Simulation summary

anti-bixbyite magnesium nitride was studied in r²SCAN, where its formation energy equals -0.92 eV/atom. When Mg3N2 (Ia-3) is measured, the formation enthalpy is -463.2 kJ/mol (298 K). Within HSE, La3Bi5O12(211) surface (I-43m) (La2Bi2O-terminated, with O beneath, from the bulk band edges) is found to have an ionization potential (IP) of 5.58 eV. Within r²SCAN, ordered Hf0.5Zr0.5O2 (P-1) is found to have an average volume per atom of 11.7 A^3/atom. A neutral O vacancy defect (VO) in paradamite (Zn2(AsO4)(OH)) (O-rich chemical potentials, position 2i, (x, y, z) = (0.24, 0.53, 0.64)) was studied in r²SCAN, where its formation energy without structural relaxation equals 3.27 eV and its net magnetic moment change Δμ equals 0.0 μ_B. Within r2SCAN with HSE06 band edges, interstitial N in Mg4P6N12S (I-43m) is found to have a donor level (+1/0) above E_v of 1.77 eV, a donor level (+1/0) below E_c of 4.58 eV, an acceptor level (0/−1) above E_v of 3.42 eV, an acceptor level (0/−1) below E_c of 2.93 eV, a transition level (−1/−3) above E_v of 5.27 eV and a transition level (−1/−3) below E_c of 1.08 eV. Within r²SCAN, BaNbS3(10-11) surface (P63/mmc) (terminated by a half layer of S, with Nb beneath) is found to have a workfunction of 4.78 eV. Within HSE, N on O's site in CaMgP2O7 (P-1) (site 2i at 0.22 0.89 0.02) is found to have a donor level (+1/0) above E_v of 0.84 eV, a donor level (+1/0) below E_c of 6.38 eV, an acceptor level (0/−1) above E_v of 2.26 eV and an acceptor level (0/−1) below E_c of 4.95 eV. A S vacancy defect (VS) in Cu2CdSiTe2S2 (Fmm2) (in the growth limit that most favours this defect) was studied in r2SCAN with HSE06 band edges (remark: further charges may be stable), where its formation energy (E_F = E_g/2) equals 1.57 eV. Within r2SCAN+rVV10 on a learned potential's paths, S migration by the vacancy mechanism in ottemannite Sn2S3 (Pnma) (charge: -2, path: the easiest) is found to have a diffusion energy barrier of 0.81 eV. Within r²SCAN, NbNi4P16(110) surface (C2/c) (NiP2-terminated, with 2 P beneath) is found to have a Ni surface-atom displacement along the outward normal, referenced to the slab center of -0.49 Å. Within r2SCAN+rVV10, BAsO3 (P21/c) is found to have a center-to-center distance between adjacent layers in the bulk of 6.19 Å and a minimum interlayer atom–atom distance of 2.82 Å. Within r²SCAN, perovskite-type LuRh3B(111) surface (B-terminated, with LuRh3 beneath and, on the other side, LuRh3-terminated, with B beneath) is found to have an averaged surface energy E_surf of 2.30 J/m² and an average isotropic surface stress (positive = tensile) of 1.7 N/m. Within HSE, a randomly mixed alloy of Zn0.767Mg0.233SiAs2 (I-42d) is found to have a theoretical band gap E_g of 1.79 eV. Within r²SCAN, LaZn2GaAl(112) surface (Imm2) (Zn-terminated, with LaZnAl beneath) is found to have a workfunction of 3.64 eV. CsTmZnTe3(010) surface (Cmcm) (terminated by a half layer of Cs, with a half layer of Cs and 2 Te beneath) was studied in r2SCAN+rVV10 (remark: 4f levels left out), where its isotropic part of the surface stress tensor (positive for tension) equals 0.0 N/m. Pr on Al's site in rhombohedral Al4C3 (R-3m) (site 6c at 0 0 0.29, in the growth that favours it most) was studied in r2SCAN with HSE06 band edges, where its formation energy (E_F = E_g/2) equals 3.00 eV. Within HSE, the (001) face of manganese(IV) selenite (Mn(SeO3)2) (P21/c) (O-terminated, with Se beneath, from the bulk band edges) is found to have an ionization potential (IP) of 9.04 eV. A dilute Ti dopant in MnP-type palladium monogermanide was studied in r²SCAN (remark: it replaces Pd; with a chemical potential of -0.84 eV for the replaced atom), where its solution energy relative to the elemental solute equals -0.52 eV. Ba3Sr3As2P4(10-11) surface (P-62m) (terminated by a half layer of Sr, with Ba beneath, from the bulk band edges) was studied in HSE, where its ionization potential (IP) equals 2.94 eV. Within HSE, S on N's site in Ba4TiN4 (P-1) (site 2i at 0.08 0.64 0.14) is found to have a donor level (+1/0) above E_v of 1.26 eV and a donor level (+1/0) below E_c of 0.41 eV. Within r²SCAN, the (010) face of magnesium tetraphosphide (MgP4) (P21/c) (P-terminated, with P beneath) is found to have a P surface-atom displacement along the outward normal, referenced to the slab center of -0.89 Å. A defect pair of substitutional Ga on the Al site and substitutional Y on the Al site (GaAl–YAl) in w-aluminum nitride was studied in HSE (remark: shallow levels aren't counted), where its maximum stable charge equals 1 e and its q_min (most negative stable charge) equals 0 e. A randomly mixed alloy of GdYWO6 (P212121) was studied in HSE, where its theoretical band gap E_g equals 4.98 eV. A neutral O vacancy defect (VO) in Ba3W2O9 (R-3c) (18e site (0.85, 0, 0.25), under O-rich conditions) was studied in r²SCAN, where its formation energy without structural relaxation equals 5.33 eV and its net magnetic moment change Δμ equals 0.0 μ_B.